Compound & Symmetry & Case & Method & Lowest optical phonon at the zone centre (negative if imaginary) [cm⁻¹] \\
\hline
CaCuTeF & P4/nmm & +0.75% biaxial strain in the (001) plane & DFT-PBEsol & 37.95 \\
SnMg3O4 & P-4m2 & - & MACE-MPA-0 (machine-learned potential) & 24.70 \\